clean Mo(110), bis(ethylcyclopentadienyl)ruthenium adsorbed, surface cell area 1.12 nm², p = 10 Pa | transition-state theory on optB88-vdW//r2SCAN+rVV10 (remark: not checked against measurements; the adsorbed molecule has a nearly broken bond) | log10 of the equilibrium fractional coverage by the intact molecule, ignoring reactions (250 °C): 0.0
(2×2)-O/Ru(0001) with 1/4 ML of O at hcp sites, HfCl4 adsorbed, surface cell area 1.01 nm², p = 10 Pa | transition-state theory on rev-vdW-DF2//r2SCAN+rVV10 (remark: not checked against measurements) | log10 of the equilibrium fractional coverage by the intact molecule, ignoring reactions (250 °C): 0.0
amorphous SiO2 with 4.1 OH per nm², bis(tert-butylimido)bis(dimethylamido)molybdenum adsorbed on a full inhibitor layer of acetic acid (bound by AcOH + OH* → C2H3O2* + H2O; 3.4 per nm²), 1.45 nm² cell, gas at 10 Pa | transition-state theory on HSE06-D3(BJ)//r2SCAN+rVV10 (remark: not checked against measurements; one patch of a glass that a learned potential made; the slab has a lower form; with estimated vibrations) | log10 of the equilibrium fractional coverage by the intact molecule, ignoring reactions (250 °C): -7.8
amorphous Si3N4 with 4.3 NH2 and 4.3 NH per 100 Å² of surface, H2 adsorbed on a full inhibitor layer of trichloro(propyl)silane (bound by Si(nPr)Cl3 + H* → SiC3H7Cl2* + HCl; 2.6 per nm²), surface cell area 1.16 nm², p = 10 Pa | transition-state theory on r2SCAN+rVV10 (remark: this method missed its lab check on layers' densities and losses; one patch of a glass that a learned potential made; the slab has a lower form) | log10 of the equilibrium fractional coverage by the intact molecule, ignoring reactions (250 °C): -7.8
a-HfO2 (6.7 OH/nm²), HfI4 adsorbed on a full inhibitor layer of bis(dimethylamino)dimethylsilane (bound by SiMe2(NMe2)2 + H* → SiC4H12N* + C2H7N; 1.7 per nm²), less one molecule per cell,, surface cell area 1.19 nm², p = 10 Pa | transition-state theory on HSE06-D3(BJ)//r2SCAN+rVV10 (remark: not checked against measurements; one patch of a glass that a learned potential made; with estimated vibrations) | log10 of the equilibrium fractional coverage by the intact molecule, ignoring reactions (250 °C): 0.0
TiN(100) (clean surface), RuO4 adsorbed on a full inhibitor layer of pivalic acid (bound by tBuCOOH → C5H9O2* + ½ H2; 3.9 per nm²), less one molecule per cell,, surface cell area 1.78 nm², p = 10 Pa | transition-state theory on optB88-vdW//r2SCAN+rVV10 (remark: not checked against measurements; its electronic state is in doubt; with estimated vibrations) | log10 of the equilibrium fractional coverage by the intact molecule, ignoring reactions (250 °C): 0.0
amorphous MoO3 surface bearing 4.1 OH groups per square nanometer, a model of the native oxide on Mo metal, tetrakis(dimethylamido)hafnium adsorbed on a full inhibitor layer of (dimethylamino)trimethylsilane (bound by SiMe3(NMe2) + H* → SiC3H9* + C2H7N; 2.7 per nm²), less one molecule per cell,, surface cell area 1.46 nm², p = 10 Pa | transition-state theory on HSE06-D3(BJ)//r2SCAN+rVV10 (remark: not checked against measurements; one patch of a glass that a learned potential made; with estimated vibrations) | log10 of the equilibrium fractional coverage by the intact molecule, ignoring reactions (250 °C): -5.1
clean W(110), bis(ethylcyclopentadienyl)ruthenium adsorbed on a full inhibitor layer of aniline (bound by aniline → C6H6N* + ½ H2; 2.0 per nm²), less one molecule per cell,, surface cell area 1.48 nm², p = 10 Pa | transition-state theory on optB88-vdW//r2SCAN+rVV10 (remark: not checked against measurements; with estimated vibrations) | log10 of the equilibrium fractional coverage by the intact molecule, ignoring reactions (250 °C): 0.0